Compound	Symmetry	Functional	Result
Rb2BaUSe4	P2/m	r2SCAN+rVV10 shifted to the HSE06 gap	refractive index at 589 nm (at 32° from c) 2.08; refractive index at 589 nm (at 14° from a) 2.26; refractive index at 589 nm (along b) 2.26
Li2YZrF8	I-4	r2SCAN shifted to the HSE06 gap	refractive index at 589 nm (across c) 1.53; refractive index at 589 nm (along c) 1.54
Rb7O2I3	Cmmm	r2SCAN+rVV10 shifted to the HSE06 gap	refractive index at 589 nm (along a) 1.81; refractive index at 589 nm (along b) 1.87; refractive index at 589 nm (along c) 1.80
C14H22N8O12	P-1	r2SCAN+rVV10 shifted to the HSE06 gap	refractive index at 589 nm (at 33° from a) 1.53; refractive index at 589 nm (at 60° from a) 1.81; refractive index at 589 nm (at 38° from b) 1.83
calcium magnesium diphosphate (CaMgP2O7)	P-1	r2SCAN shifted to the HSE06 gap	refractive index at 589 nm (at 24° from c) 1.63; refractive index at 589 nm (at 23° from a) 1.64; refractive index at 589 nm (at 11° from b) 1.65
SrReH9	P6_3/mmc	r2SCAN shifted to the HSE06 gap	refractive index at 589 nm (across c) 1.98; refractive index at 589 nm (along c) 2.04
AgMnF6	P-1	r2SCAN+U shifted to the HSE06 gap	refractive index at 589 nm (at 59° from b) 1.79; refractive index at 589 nm (at 16° from c) 1.93; refractive index at 589 nm (at 27° from a) 1.95
VN3S2Br2	P-1	r2SCAN+rVV10 shifted to the HSE06 gap	refractive index at 589 nm (at 46° from b) 2.33; refractive index at 589 nm (at 48° from c) 2.61; refractive index at 589 nm (at 52° from b) 2.98
AgZnF3	Cmcm	r2SCAN shifted to the HSE06 gap	refractive index at 589 nm (along a) 1.64; refractive index at 589 nm (along b) 1.63; refractive index at 589 nm (along c) 1.63
InSbS	Cm	r2SCAN+rVV10 shifted to the HSE06 gap	refractive index at 589 nm (perpendicular to the ab plane) 3.68; refractive index at 589 nm (along b) 3.93; refractive index at 589 nm (along a) 4.31
Ba2CuPuO6	I4/m	r2SCAN shifted to the HSE06 gap	refractive index at 589 nm (across c) 2.42; refractive index at 589 nm (along c) 2.25
Fr2Ga2As2O	C2/m	r2SCAN+rVV10 shifted to the HSE06 gap	refractive index at 589 nm (at 21° from a) 2.57; refractive index at 589 nm (at 11° from c) 2.93; refractive index at 589 nm (along b) 3.41
BiSI	P21/m	r2SCAN shifted to the HSE06 gap + spin-orbit coupling	refractive index at 589 nm (at 35° from c) 3.17; refractive index at 589 nm (at 32° from a) 3.63; refractive index at 589 nm (along b) 3.83
PbYF5	C2/c	r2SCAN shifted to the HSE06 gap	refractive index at 589 nm (at 39° from a) 1.71; refractive index at 589 nm (along b) 1.72; refractive index at 589 nm (at 42° from c) 1.72
CsCe2CuSeS3	Cmcm	r2SCAN+rVV10 shifted to the HSE06 gap	refractive index at 589 nm (along a) 2.41; refractive index at 589 nm (along b) 2.34; refractive index at 589 nm (along c) 2.47
PaPdGeH	P3m1	r2SCAN shifted to the HSE06 gap	refractive index at 589 nm (across c) 3.72; refractive index at 589 nm (along c) 3.54
Ra2PoSe2	I4/mmm	r2SCAN+rVV10 shifted to the HSE06 gap	refractive index at 589 nm (across c) 2.52; refractive index at 589 nm (along c) 3.52
C4H14CdCl2N2O5S	P2_1	r2SCAN+rVV10 shifted to the HSE06 gap	refractive index at 589 nm (at 26° from a) 1.62; refractive index at 589 nm (along b) 1.66; refractive index at 589 nm (at 51° from c) 1.66
NaSbTeSe	R3m	r2SCAN+rVV10 shifted to the HSE06 gap	refractive index at 589 nm (across c) 5.14; refractive index at 589 nm (along c) 3.78
C5H3CuN5O2	C2/c	r2SCAN+rVV10 shifted to the HSE06 gap	refractive index at 589 nm (nearly perpendicular to the ab plane) 1.72; refractive index at 589 nm (along b) 1.74; refractive index at 589 nm (at 5° from a) 2.19
Sm3Re2O9	P-1	r2SCAN shifted to the HSE06 gap	refractive index at 589 nm (at 28° from b) 2.24; refractive index at 589 nm (at 36° from c) 2.57; refractive index at 589 nm (at 57° from c) 2.86
Nd2HgO4	C2/m	r2SCAN shifted to the HSE06 gap	refractive index at 589 nm (along b) 2.05; refractive index at 589 nm (at 57° from a) 2.06; refractive index at 589 nm (at 26° from c) 2.20
Rb4La3UTe8	R-3m	r2SCAN+rVV10 shifted to the HSE06 gap	refractive index at 589 nm (across c) 2.42; refractive index at 589 nm (along c) 2.33
Sr2EuI6	C2/m	r2SCAN+rVV10 shifted to the HSE06 gap	refractive index at 589 nm (at 38° from c) 1.83; refractive index at 589 nm (at 45° from a) 1.85; refractive index at 589 nm (along b) 1.86
Rb2Cr2GeSe6	C2/m	r2SCAN+rVV10 shifted to the HSE06 gap	refractive index at 589 nm (at 38° from a) 2.80; refractive index at 589 nm (at 35° from c) 2.79; refractive index at 589 nm (at 43° from b) 2.87
K3Tl3OsO8	C2/m	r2SCAN shifted to the HSE06 gap	refractive index at 589 nm (along c) 1.22; refractive index at 589 nm (along b) 1.67; refractive index at 589 nm (perpendicular to the bc plane) 2.12
ZnBe2Te3	Cc	r2SCAN shifted to the HSE06 gap	refractive index at 589 nm (at 17° from c) 2.82; refractive index at 589 nm (along b) 2.84; refractive index at 589 nm (at 36° from a) 2.84
RaSi4O9	P-6c2	r2SCAN shifted to the HSE06 gap	refractive index at 589 nm (across c) 1.66; refractive index at 589 nm (along c) 1.65
Ba2AmWO6	C2/m	r2SCAN+U shifted to the HSE06 gap	refractive index at 589 nm (along b) 1.70; refractive index at 589 nm (at 6° from c) 2.30; refractive index at 589 nm (nearly perpendicular to the bc plane) 2.35
TlAgMoO5	C2/c	r2SCAN shifted to the HSE06 gap	refractive index at 589 nm (perpendicular to the bc plane) 2.14; refractive index at 589 nm (along b) 2.35; refractive index at 589 nm (along c) 2.36
Ca3V5O12	C2/c	r2SCAN+U shifted to the HSE06 gap	refractive index at 589 nm (at 22° from c) 2.54; refractive index at 589 nm (along b) 2.64; refractive index at 589 nm (at 57° from a) 2.80
RbLiSm2S4	Cmcm	r2SCAN+rVV10 shifted to the HSE06 gap	refractive index at 589 nm (along a) 2.41; refractive index at 589 nm (along b) 2.34; refractive index at 589 nm (along c) 2.37